Simulation summary

wurtzite gallium nitride (P6₃mc), Beᵢ–Li_Ga center, +1 charge state, S = 1/2, symmetry close to Cs
functional: PBEsol on HSE06 geometries
integrated spin density summed over all Be sites: 0.00 electrons
integrated spin density summed over all Ga sites: 0.00 electrons
integrated spin density summed over all Li sites: 0.02 electrons
integrated spin density summed over all N sites: 0.98 electrons